DFT results

* Ag dissolved interstitially in low-k organosilicate glass (SiCOH) with two CH3 groups for every three Si, charge +1, mean over cells: PBEsol on r2SCAN geometries (remark: not checked against measurements; the glass is a bond-switching model) ΔE‡ for 10 Å migration from the lowest-energy site 0.69 eV
* an extra Ca atom in hydrogenated amorphous silicon carbonitride (SiCN:H) with 21% H, charge 0, mean over cells: HSE06 on r2SCAN geometries (remark: not checked against measurements; the glass is a bond-switching model; the guest binds to a flaw of the glass in some cells; may be too low, as a lower state was found) ΔE‡ for 10 Å migration from the lowest-energy site 3.21 eV
* excess Be atom dissolved in fluorosilicate glass (SiOF) at 7% F, charge 0, mean over cells: r2SCAN (remark: not checked against measurements; the glass is a bond-switching model; charge or spin leaves the guest in some cells; a lower path may be missing) ΔE‡ for 10 Å migration from the lowest-energy site 3.66 eV
* excess Co atom in non-crystalline SnO2, charge +2, mean over cells: r2SCAN (remark: not checked against measurements; a learned potential made the glass; a lower path may be missing) ΔE‡ for 10 Å migration from the lowest-energy site 2.62 eV
* excess Al atom in non-crystalline La2O3, charge +3, mean over cells: PBEsol on r2SCAN geometries (remark: not checked against measurements; a learned potential made the glass; may be too low, as a lower state was found; the glass settles at the lowest site, which raises the barrier; a lower path may be missing; a saddle is unconfirmed) ΔE‡ for 10 Å migration from the lowest-energy site 4.10 eV
* an extra Au atom in amorphous SiO2, charge +1, mean over cells: r2SCAN+rVV10 on r2SCAN geometries (remark: the same calculation in r2SCAN missed its lab check; a learned potential made the glass) ΔE‡ for 10 Å migration from the lowest-energy site 0.99 eV
* excess Co atom in non-crystalline GeS2, charge 0, mean over cells: r2SCAN+rVV10 on r2SCAN geometries (remark: not checked against measurements; a learned potential made the glass; charge or spin leaves the guest in some cells; an electronic state is unsure; the guest binds to a flaw of the glass in some cells) ΔE‡ for 10 Å migration from the lowest-energy site 1.76 eV
* interstitial Ag atom in organosilicate glass (SiCOH) with 25% CH2 bridges, charge +1, mean over cells: DD-PBE0 on r2SCAN geometries (remark: not checked against measurements; the glass is a bond-switching model) ΔE‡ for 10 Å migration from the lowest-energy site 0.74 eV
* an extra Rh atom in amorphous La2Si2O7, charge 0, mean over cells: DD-PBE0 on r2SCAN geometries (remark: not checked against measurements; a learned potential made the glass) ΔE‡ for 10 Å migration from the lowest-energy site 1.63 eV
* single Mo interstitial in bond-switching amorphous SiO2 of ordinary density, charge +1, mean over cells: r2SCAN (remark: not checked against measurements; the glass is a bond-switching model) ΔE‡ for 10 Å migration from the lowest-energy site 0.74 eV
* excess Al atom in non-crystalline Si4O5N2, charge 0, mean over cells: HSE06 on r2SCAN geometries (remark: not checked against measurements; a learned potential made the glass; charge or spin leaves the guest in some cells; a lower path may be missing) ΔE‡ for 10 Å migration from the lowest-energy site 3.21 eV
* excess Ga atom in non-crystalline TiO2, charge +3, mean over cells: r2SCAN+rVV10 on r2SCAN geometries (remark: not checked against measurements; a learned potential made the glass; a lower path may be missing) ΔE‡ for 10 Å migration from the lowest-energy site 2.12 eV
* excess Na atom in non-crystalline HfAl2O5, charge +1, mean over cells: r2SCAN+rVV10 on r2SCAN geometries (remark: not checked against measurements; a learned potential made the glass; a lower path may be missing) ΔE‡ for 10 Å migration from the lowest-energy site 2.30 eV
* excess Ru atom in non-crystalline Sc2O3, charge +2, mean over cells: HSE06 on r2SCAN geometries (remark: not checked against measurements; a learned potential made the glass; an electronic state is unsure; a lower path may be missing; the glass settles at the lowest site, which raises the barrier) ΔE‡ for 10 Å migration from the lowest-energy site 3.13 eV
* one additional La atom in an amorphous SiO2 network carrying one OH group per six Si atoms, charge +1, mean over cells: r2SCAN+rVV10 on r2SCAN geometries (remark: not checked against measurements; the glass is a bond-switching model; a saddle is unconfirmed; a lower path may be missing) ΔE‡ for 10 Å migration from the lowest-energy site 4.61 eV
* excess Zn atom in non-crystalline Zn2SiO4, charge +2, mean over cells: r2SCAN+rVV10 on r2SCAN geometries (remark: not checked against measurements; a learned potential made the glass) ΔE‡ for 10 Å migration from the lowest-energy site 1.91 eV